Simulation summary

Formula, Case, Functional, Remark, Minimum bond distance r_min(O–Hf) [Å], Distance from O to its farthest bonded Hf neighbor [Å], O–C(ads) bond length [Å]
clean monoclinic HfO2(001) slab, "surface O atom (bonded to 2 Hf, and to C of the adsorbate; level with the adsorbate-free surface's top heavy atom) beside intact adsorbed HCOOH, coverage = 0.95/nm2", r2SCAN+rVV10, "the surface is metastable, as it has a lower form; at best metastable, as a reacted form is lower; a bond of the surface opens", 2.12, 2.22, 1.40